Simulation summary

Q: What does B2GP-PLYP-D3(BJ)//ωB97X-D3(BJ) give for the gas-phase dissociation Ta(NtBu)Br2 → TaBr2 + NtBu (remark: not checked against measurements; a ground state's spin is unsure)?
A: The bond dissociation energy at 0 K is 6.56 eV.

Task: estimate the harmonic transition-state theory on RPBE//rev-vdW-DF2 result for the reaction Mo(CH2CHCH2)Cp(CO)2* + O* → Mo(CH2CHCH2)(CO)2* + cyclo[CH(O)CHCHCHCH]* on Mo(321) (remark: the barrier may be far too high, as the path may not begin at the reactant's lowest pose; only an estimate, as no saddle converged).
Answer: log10 of the forward rate constant in s⁻¹ (200 °C, per site at unit coverages) -28.4, log10 of the forward rate constant in s⁻¹ (300 °C, per site at unit coverages) -21.0, log10 of the forward rate constant in s⁻¹ (400 °C, per site at unit coverages) -15.8 and log10 of the backward rate constant in s⁻¹ (300 °C, per site at unit coverages) -20.6